DFT results

aqueous-phase [Cu(C4H5NO4)(H2O)2] (square pyramidal, doublet, ligand bound by 1 amine N and 2 carboxyl O; ligand, in any protonation state: L-aspartate) was studied in B3LYP-D4/C-PCM with no outer waters, where its oxygen–hydrogen bond length for the most positive hydrogen equals 0.972 angstrom, its zero-point energy equals 395.4 kJ mol⁻¹ and its number of atoms coordinated to Cu equals 5. Within B3LYP-D4/C-PCM with no outer waters, [WO2(C6H4NO2)(OH)2]− in water (distorted octahedral, singlet, ligand bound by 1 carboxyl O and 1 ring N; ligand, in any protonation state: picolinate) is found to have an oxygen–hydrogen bond length for the most positive hydrogen of 0.968 angstrom, a zero-point energy of 329.3 kJ mol⁻¹ and a number of atoms coordinated to W of 6. [Au(C5H7O2)(OH)(H2O)2]+ in aqueous media (square planar, singlet, ligand bound by 1 C; ligand, in any protonation state: acetylacetonate) was studied in B3LYP-D4/C-PCM with no outer waters, where its oxygen–hydrogen bond length for the most positive hydrogen equals 0.975 angstrom, its zero-point energy equals 460.6 kJ mol⁻¹ and its number of atoms coordinated to Au equals 4. aqueous [La(C2H3O2)2(H2O)5]⁺ (distorted capped square antiprismatic, singlet, ligand bound by 4 carboxyl O; ligand, in any protonation state: acetate) was studied in B3LYP-D4/C-PCM with no outer waters, where its oxygen–hydrogen bond length for the most positive hydrogen equals 0.970 angstrom, its zero-point energy equals 567.8 kJ mol⁻¹ and its number of atoms coordinated to La equals 9. [Ir(C3H2O4)(H2O)4]+ in aqueous media (octahedral, singlet, ligand bound by 2 carboxyl O; ligand, in any protonation state: malonate) was studied in B3LYP-D4/C-PCM with no outer waters, where its oxygen–hydrogen bond length for the most positive hydrogen equals 0.975 angstrom, its zero-point energy equals 418.4 kJ mol⁻¹ and its number of atoms coordinated to Ir equals 6. [Cd(C3H3O4)(H2O)5]+ in aqueous media (octahedral, singlet, ligand bound by 1 carboxyl O, protonated at carboxyl O; ligand, in any protonation state: malonate) was studied in B3LYP-D4/C-PCM with no outer waters, where its oxygen–hydrogen bond length for the most positive hydrogen equals 0.972 angstrom, its zero-point energy equals 487.5 kJ mol⁻¹ and its number of atoms coordinated to Cd equals 6.